Simulation summary

DD-RSH-CAM, with the vacuum from r2SCAN predicts that the (101̄4) surface plane of rhombohedral BiAlO₃ [R3c] has a DD-RSH-CAM electron affinity of 1.90 eV and a depth of the valence band maximum below the vacuum level from DD-RSH-CAM of 6.70 eV.
PBE gives CsRhSn₄ [I4/mcm] a total magnetic moment per atom of 0.00 μ_B/atom.
r²SCAN predicts that LaRhSb [Pnma] has a total magnetic moment per atom of 0.00 μ_B/atom.
r²SCAN predicts that PrCuGaGe₂ [I4mm] (remark: 4f levels left out) has a calculated electronic band gap of 0.00 eV.
r²SCAN predicts that the (1 0 0) surface plane of Ca₃Mg₄Si₄ [Immm] (remark: on the Ca side of (100), nearest to Ca and Si) has a DFT-r2SCAN reaction barrier for H₂ dissociation starting from the free molecule and clean surface of 0.13 eV, a H₂ dissociation barrier relative to the adsorbed molecule at the r2SCAN level of 0.23 eV and a r2SCAN saddle-point energy for H₂ dissociation of 0.13 eV.
r2SCAN+rVV10 gives ordered K₀.₅Li₁.₅O [P3̄m1] a formation energy of -1.72 eV/atom.
r²SCAN predicts that K₂MgO₂ [Ibam] has a volume of 16.8 Å3/atom.
VASP (PBEsol with hybrid band edges) predicts that CuI doped to 10^17 cm⁻³ with sulfur and grown at 200 °C in 10^0 bar of hydrogen with the anion chemical potential a fraction 0.77 of the way from the anion-poor to the anion-rich limit (remark: hydrogen from H2 or its compound with the anion, whichever gives it the lower chemical potential) has a log₁₀ of the free-hole density nh in cm⁻³ of 18.66, a base-10 logarithm of the compensating charge per cubic centimeter of 16.87, a log₁₀ of the solubility C_sol in cm⁻³ of 16.58 and a supersaturation Δμ of 0.0200 eV.